Computed values

Pb₂Zn₃S₂Se₃ [#160] by r2SCAN+rVV10 => hole conductivity effective mass (directional harmonic mean) 0.547 m_e
BaSrSTe [R3m] by DFT (r2SCAN) => hole conductivity effective mass (directional harmonic mean) 0.516 m_e
MgInAlSe₂S₂ [#5] by DFT (r2SCAN) => hole conductivity effective mass (directional harmonic mean) 1.134 m_e, max. Γ phonon freq. (computed cell) 441.8 cm⁻¹, mixing energy relative to MgInAlSe₄ and MgInAlS₄ in the I-4 structure 2.599 meV per atom
CdZnSi₂SbP₃ [#1] by DFT-LDA => hole conductivity effective mass (directional harmonic mean) 0.223 m_e, mixing energy relative to CdZnSi₂P₄ and CdZnSi₂Sb₄ in the I-4 structure 35.18 meV per atom
LaSeO3F [P-1] by DFT (PBEsol) => hole conductivity effective mass (directional harmonic mean) 1.976 m_e, VRH shear modulus G 14.47 GPa, E_Hill 38.52 GPa, VRH Poisson's ratio 0.331, polycrystalline longitudinal sound velocity 3.728 km s⁻¹
CsLaTe₂O₈ [#164] by BEEF-vdW (remark: doubtful) => hole conductivity effective mass (directional harmonic mean) 3.308 m_e
SrMgNH [R3m] by PBEsol+D3(BJ) (remark: doubtful) => hole conductivity effective mass (directional harmonic mean) 1.946 m_e
MgAgAlTe₃ [#8] by DFT (r2SCAN) => hole conductivity effective mass (directional harmonic mean) 0.662 m_e
Sr₂HfS₄ [#55] by DFT (r2SCAN) => hole conductivity effective mass (directional harmonic mean) 0.643 m_e
ScCuSnS₃ [#40] by DFT (r2SCAN) => hole conductivity effective mass (directional harmonic mean) 0.498 m_e
CaSnTeO₆ [#149] by TPSS => hole conductivity effective mass (directional harmonic mean) 3.673 m_e
CsYSSe [#160] by DFT (PBEsol) (remark: doubtful) => hole conductivity effective mass (directional harmonic mean) 0.593 m_e